Crystal  Space group  Theory  Remark  mh* (harmonic average over directions) [mₑ]
orthorhombic BaTiO2S  Pmm2, orthorhombic  r²SCAN  doubtful  0.847
rhombohedral ordered LiTa0.5Nb0.5S3  R3, rhombohedral  GGA-PBE  -  0.782